Q: What does PET-OMAD-S (machine-learned potential) give for ScAl3N4 (Cm) (Cm order with 46% unlike pairs)?
A: The energy relative to the Cm order with 42% unlike pairs is -9.612 meV/atom.

Task: estimate the DFT-LDA result for In3AlAs4 (#8) (Cm order with 46% unlike pairs).
Answer: energy relative to the Cm order with 42% unlike pairs -2.977 meV/atom

Q: What does LAK give for Nb3AsP2 (#8) (Cm order with 25% unlike pairs) (remark: doubtful: it includes the strain energy of another functional's geometry)?
A: The energy relative to the Cm order with 42% unlike pairs is -4.424 meV/atom.

Task: estimate the PBE+D3(BJ) result for Ga3AlSb4 (#8) (Cm order with 46% unlike pairs).
Answer: energy relative to the Cm order with 42% unlike pairs 0.260 meV/atom

Q: What does r²SCAN give for In3AlSb4 (#8)?
A: The energy relative to the Cm order with 42% unlike pairs is 5.229 meV/atom.

Q: What does PBE+D3(BJ) give for Zn4SSe3 (Cc) (remark: doubtful: it includes the strain energy of another functional's geometry)?
A: The energy relative to the Cm order with 42% unlike pairs is 0.023 meV/atom.

Task: estimate the PET-OMAD-S (machine-learned potential) result for GaAl3As4 (Pm).
Answer: energy relative to the Cm order with 42% unlike pairs -0.062 meV/atom

Task: estimate the GGA-PBE result for BeZn3Te4 (Cc).
Answer: energy relative to the Cm order with 42% unlike pairs -0.002 meV/atom

Task: estimate the GFN1-xTB (tight binding) result for In4AsP3 (#6).
Answer: energy relative to the Cm order with 42% unlike pairs -0.296 meV/atom

Q: What does DFT-LDA give for AlGa3As4 (#6)?
A: The energy relative to the Cm order with 42% unlike pairs is 0.105 meV/atom.

Q: What does PET-OMAD-S (machine-learned potential) give for AlGa3N4 (#9)?
A: The energy relative to the Cm order with 42% unlike pairs is -0.376 meV/atom.

Task: estimate the SevenNet-0+D3(BJ) (machine-learned potential) result for InGa3As4 (#6).
Answer: energy relative to the Cm order with 42% unlike pairs -1.704 meV/atom

Q: What does bond-order (force field) give for Cd4SeTe3 (#6)?
A: The energy relative to the Cm order with 42% unlike pairs is -1.387 meV/atom.

Q: What does SCAN give for SnSi3Ge4 (#9) (remark: doubtful: it includes the strain energy of another functional's geometry)?
A: The energy relative to the Cm order with 42% unlike pairs is -5.203 meV/atom.